| Formula | Symmetry | Theory | Result |
|---|---|---|---|
| PbAs2F12 | P-4m2 | r2SCAN+rVV10 | formation energy relative to the convex hull 6 meV per atom; crystal binding energy relative to isolated atoms 3.71 eV per atom; ρ 4.31 g/cm^3; formation energy E_f calculated with spin–orbit coupling (SOC) -2.359 eV per atom |
| W2NpNaO8 | I-4 | r2SCAN+U | E_f -2.59 eV per atom |
| RhCrTi2 | P4/mmm | r²SCAN | bulk modulus B_0 167 GPa |
| TaGdSi | P4/nmm | r²SCAN | 5d orbital population per Gd atom (occupied states) 2.2; DOS-weighted average of E − E_F over occupied Gd 5d states -1.89 eV; 4f orbital population per Gd atom (occupied states) 7.0; DOS-weighted average of E − E_F over occupied Gd 4f states -5.00 eV; 5d orbital population per Ta atom (occupied states) 4.0; DOS-weighted average of E − E_F over occupied Ta 5d states -1.94 eV |
| C18H12N2O4 | P-1 | r2SCAN+rVV10 | principal component of the electric field gradient at the nitrogen site -8.79 ×10²¹ V/m²; nitrogen electric field gradient (EFG) asymmetry parameter 0.12; magnitude of C_Q(N) 4.35 MHz; maximum nitrogen nuclear quadrupole resonance (NQR) frequency 3.39 MHz |
| Au5Ag2Pt | Pbam | r²SCAN | 5d orbital population per Pt atom (occupied states) 9.3; DOS-weighted average of E − E_F over occupied Pt 5d states -2.34 eV; 4d orbital population per Ag atom (occupied states) 9.9; DOS-weighted average of E − E_F over occupied Ag 4d states -4.42 eV; 5d orbital population per Au atom (occupied states) 9.8; DOS-weighted average of E − E_F over occupied Au 5d states -4.25 eV |
| AuBa6N | P-31m | r2SCAN+rVV10 | DOS at E_F with SOC 0.99 per eV per atom |
| Na2CsBSe3 | Pmmn | r2SCAN+rVV10 | conduction-band effective mass 1.60 m_e |